| Crystal | Symmetry | Case | Theory | Remark | Result |
|---|---|---|---|---|---|
| •Si≡Si3 defect near the HfO₂/Si(001) interface | - | 0.7 Å into the Si from interface 2, the lower (001) face of Si against HfO2, total charge 0, reaction: Si-H + H2O → Si-OH + H2 | r2SCAN+rVV10 + transition-state theory with a kT/h prefactor | one path at one site in one model; an end point may not be fully relaxed; more than one step, with one saddle converged; not checked against measurements | log10 of the zero-point-corrected forward rate per second (at 125 °C) 3.7; log10 of the zero-point-corrected forward rate per second (at 400 °C) 7.7 |
| bixbyite diindium trioxide | - | indium-site gold, charge +1, spin 1/2, on the In site with 6 O at a mean 2.18 Å, about Ci symmetry, nucleus: Au with 6 O at 2.03 to 2.27 Å, part of the defect and with the most spin | DFT-HSE06 | transition-metal guests' couplings missed their lab check; this charge is never the stable one; the orbital term is left out, and may be large | isotropic ¹⁹⁷Au hyperfine coupling a -43.7 MHz; axial ¹⁹⁷Au hyperfine coupling b (A∥ = a + 2b) 16.6 MHz |
| germanium-I | - | gallium substitutional adjacent to a gallium substitutional, overall spin moment 1 μB when the defect charge is -1, 0 μB when it is -2 | DFT-HSE06 | the pair isn't bound at some charges; such energies were too low in their lab check | vertical emission energy if radiative (electron capture at charge -1) 0.42 eV; vertical photoionization energy (hole release from charge -1) 0.38 eV |
| the gas-phase protolysis RhCl(PF3)2 + CH3CH(CH3)OH → Rh(CH3CH(CH3)O)(PF3)2 + HCl | - | - | collision-limit rate theory on ωB97M-V//ωB97X-D3(BJ) | this method missed its lab check on rates; no saddle was found, and the real rate may be far lower | log10 of an upper bound on the rate constant in cm³ molecule⁻¹ s⁻¹ (100 °C, high-pressure limit) -22.2; log10 of an upper bound on the rate constant in cm³ molecule⁻¹ s⁻¹ (200 °C, high-pressure limit) -20.0; log10 of an upper bound on the rate constant in cm³ molecule⁻¹ s⁻¹ (300 °C, high-pressure limit) -18.5; log10 of an upper bound on the rate constant in cm³ molecule⁻¹ s⁻¹ (400 °C, high-pressure limit) -17.5 |
| amorphous InGaO_x (In/Ga = 1/2) | - | O atom (bonded to 3 Ga; 3.21 Å from the defect) at an O vacancy (charge +2; the missing O was bonded to 1 In and 2 Ga; nearest metals Ga at 2.4 Å, In at 2.5 Å, Ga at 2.5 Å, In at 3.1 Å and Ga at 3.6 Å) | DFT-r2SCAN | such values missed their lab check; a learned potential made the glass; includes a lasting rearrangement of the glass | quadrupole coupling C_Q of ¹⁷O 5.14 MHz; field-gradient asymmetry η 0.89 |
| hydroxylated monoclinic ZrO₂(1̄11) surface (4.5 bridging OH/nm²) | - | C atom (bonded to 2 H and 2 C; one of 2 alike) of intact adsorbed BuNH2, coverage 0.75 × 10¹⁴ cm⁻² | r2SCAN on r2SCAN+rVV10 geometries | a bond of the surface opens | Bader charge of C (ground state) 0.04 e; Bader charge of C (with the core hole, counting its charge) -1.05 e; adsorbate's gain of Bader electrons with the core hole (which overstates the charge transfer) 0.08 |
| borophosphosilicate glass with three B and two P to 14 Si (modelled as Si28B6P4O75) | - | reaction P-O + HCl → P-Cl + H-O of one molecule with one P-O bond, at one 1.57 Å bond picked for a low transition state, with the attacked P bonded to 4 O, and the leaving O to 1 P and 1 Si at an angle of 151° to the bond | r2SCAN+rVV10 | the glass is a bond-switching model; other bonds change too; the highest of 3 saddles | zero-point correction to the transition-state energy (relative to the free gas and the empty glass) 0.08 eV |
| SrF₂ (strontium difluoride) | Fm3̄m, cubic | fluorite structure, (001)[100] shear, other stress components relaxed | DFT-r2SCAN | past the first instability in r2SCAN | lowest phonon frequency (over a small supercell's wavevectors without the translations, negative if imaginary, at 28% shear strain) -1.10 THz; lowest phonon frequency (over a small supercell's wavevectors without the translations, negative if imaginary, at 31.5% shear strain) -2.01 THz; lowest phonon frequency (over a small supercell's wavevectors without the translations, negative if imaginary, at 35% shear strain) -2.69 THz |
| SnO₂(110) (rutile, clean surface) | - | reacted hexafluoroacetylacetone (enol) (split into C5HF6O2 (on Sn) and H (on O)), coverage 0.78 × 10¹⁴ cm⁻² | r2SCAN on r2SCAN+rVV10 geometries | other products may be lower | shift of the vacuum level by the adsorbate (relative to the adsorbate-free surface) -0.38 eV |
| cubic Sc2O3 | Ia-3 | F on O's site next to Mg on Sc's site, in its lowest form at each charge | DFT-r2SCAN | not checked against measurements | relaxation volume (charge 0) -1.2 Å³; slope of the formation energy with tensile biaxial strain in the (001) plane (charge 0, minimum over orientations) 9 meV/%; slope of the formation energy with tensile biaxial strain in the (001) plane (charge 0, maximum over orientations) 21 meV/%; slope of the formation energy with tensile strain under uniaxial stress along [110] (charge 0, minimum over orientations) -1 meV/%; slope of the formation energy with tensile strain under uniaxial stress along [110] (charge 0, maximum over orientations) 12 meV/% |
| bare Ir(111) | - | ordered monolayer of the carboxylic acid C13H10O2 (R-COOH → RCOO* + ½ H2, R = biphenyl-4-yl), 4.49 molecules per nm², 2 per cell | BEEF-vdW on rev-vdW-DF2 geometries | not checked against measurements; a thicker slab probably binds a little more strongly | reaction energy per molecule (from the uncoated surface and the gas, negative if favourable) -0.88 eV |
| alpha-quartz silicon(IV) oxide | P3₂21, trigonal | silicon-site gallium adjacent to silicon-site zirconium, overall spin moment 1 μB when the defect charge is 0, 0 μB when it is -1 | HISS | the pair isn't bound at some charges; such values missed their lab check | relaxation energy (charge 0, from the geometry of charge -1) 1.56 eV; Huang Rhys factor (charge 0, from the geometry of charge -1) 55; effective phonon energy (charge 0, along the 0/-1 configuration coordinate) 24 meV; relaxation energy (charge -1, from the geometry of charge 0) 1.76 eV; Huang Rhys factor (charge -1, from the geometry of charge 0) 55; effective phonon energy (charge -1, along the 0/-1 configuration coordinate) 27 meV |
| Cl in place of Si at the coincidence phase boundary where Si-terminated NiSi₂(111) meets Si-terminated 3C-SiC(111) | - | 1 solute per 1.13 nm², 9:13 surface unit cell match, twist angle 13.9°, SiC strain 2.9% and 2.9% | DFT-r2SCAN | not checked against measurements; an idealized interface, with no sites tried inside the SiC | segregation energy from a substitutional site in bulk NiSi2 (negative if bound) (most stable site) -1.93 eV |
| adsorbate-free Ti(0001) surface | - | ordered monolayer of the amine C12H27N (R-NH2 → RNH2*, R = dodecyl), surface density 4.49 molecules per nm², 1 in each cell | rev-vdW-DF2 | not checked against measurements; r2SCAN+rVV10's magnetism here may be an artefact; without spin, though the layer may be magnetic | reaction energy per molecule (from the uncoated surface and the gas, negative if favourable) -2.03 eV; reaction energy per area (from the uncoated surface and the gas, negative if favourable) -9.1 eV/nm² |
| Si₂H₆ adsorbed on the Mo(321) surface precovered with 6.3 × 10^14 I atoms/cm² | - | supercell area of 1.11 nm² | rev-vdW-DF2 | the layer rearranges into a higher form than its reference, and a lower one may exist; an adsorbate has partly split; an adsorbed state may be short-lived; it may split as it lands | net Bader charge on the adsorbate -0.88 e; work function change on adsorption -0.02 eV; highest harmonic wavenumber of the adsorbate 2092 cm-1 |
| Ti-site Sn at the (131) twin boundary in the C54 phase of TiSi₂ | - | Ti-site substitution at a distance of 1.3 Å from the boundary plane, 0.73 nm² per solute atom, lattice parameters ordered a < b < c | DFT-r2SCAN | not checked against measurements | segregation energy from a substitutional site in bulk TiSi2 (negative if bound) -0.01 eV |
| Cl_i in a-In-Ga-Zn-O (In:Ga:Zn = 2:1:1) | - | site-averaged value | HISS | a learned potential made the glass; not checked against measurements; a lower hop is often missed; one hop doesn't show how mobile it is; the sites that gave a value needn't be typical | lowest single-hop barrier (charge -1, Cl moves to another place) 1.73 eV |
| C interstitial defect in the vicinity of the nitrided SiO₂/4H-SiC{0001} polar-face interface | - | 5.9 Å into the 4H-SiC from interface 1, the Si face, (0001), of 4H-SiC against nitrided SiO2, bonded to 1 C + 2 Si at charge +2, bonded to 1 C + 3 Si at charge -2 | DFT-HSE06 | one site in one model; this method missed its lab check | transition level above valence band of 4H-SiC (+2/+1) 0.93 eV; transition level below conduction band of 4H-SiC (+2/+1) 2.20 eV; transition level above valence band of amorphous SiO2 (+2/+1) 3.42 eV; transition level below conduction band of amorphous SiO2 (+2/+1) 4.05 eV; transition level above valence band of 4H-SiC (+1/0) 1.63 eV; transition level below conduction band of 4H-SiC (+1/0) 1.50 eV |
| bare AlN(10-10) | - | Zr atom (in C9H17N2Zr; bonded to 2 N and 5 C, and to 2 N and Al of the surface) of reacted ZrCp(NMe2)3 (split into C9H17N2Zr (on Al and N) and C2H6N (on Al)), coverage 0.59 per nm² | r2SCAN+rVV10 | other products may be lower | bond length Zr-Al (to the surface) 2.70 Å; height above the adsorbate-free surface's top heavy atom 1.7 Å |
| the aqueous cleavage of the Ge-Ge bond of Ge(SiH3)2(OH)-GeH3 (a cluster model of SiGe) by OH⁻ | - | 3 further explicit waters, etchant at 1 mol/L, associative path | PBE0-D3(BJ)/SMD//B3LYP-D4 | this method missed its lab check; the change with temperature is unreliable; ωB97M-V's barriers for Ge and SiGe are far above those from measured etch rates | log10 of the Eyring rate per bond in s⁻¹ (80 °C, 1 mol/L of etchant) -1.0 |
| wurtzite GaN | P63mc | Au on Ga's site, charge -1, spin 1/2, about C3v symmetry, nucleus: Ga with 4 N at 1.95 to 1.96 Å, 5.15 Å from the atom with the most spin | DFT-HSE06 | the isotropic part lacks core polarization | principal ⁶⁹Ga hyperfine value (smallest in size) 18.3 MHz; principal ⁶⁹Ga hyperfine value (middle in size) 18.3 MHz; principal ⁶⁹Ga hyperfine value (largest in size) 23.3 MHz |
| non-crystalline In–Ga–Zn oxide with [In]:[Ga]:[Zn] = 1:3:6 | - | O atom (bonded to 1 Ga and 2 Zn; 2.77 Å from the defect) at an O vacancy holding one H (charge +1; as H on metal; the missing O was bonded to 1 Ga and 3 Zn; nearest metals Ga at 1.8 Å, Zn at 2.0 Å, Zn at 2.3 Å, Zn at 2.8 Å and Ga at 3.4 Å) | DFT-r2SCAN | such values missed their lab check; a learned potential made the glass | quadrupole coupling C_Q of ¹⁷O 4.25 MHz; field-gradient asymmetry η 0.50 |
| 4H-carborundum | - | silicon-site aluminum adjacent to silicon-site beryllium, 4H polytype, charge -1, spin 1, on the hexagonal site of Si and the hexagonal site of Si, about C1 symmetry, nucleus: C with 3 Si at 1.85 to 1.87 Å and 1 Al at 2.01 Å, 5.46 Å from the atom with the most spin | r2SCAN on HSE06 geometries | the ground state is unsure | net spin on the atom (in its Voronoi cell) 0.111 electrons |
| added Mo atom in a-Sc₂O₃ | - | total cell charge 0, mean over cells of the lowest-energy site | HSE06 on r2SCAN geometries | not checked against measurements; a learned potential made the glass | solution energy (against a free Mo atom) -1.18 eV |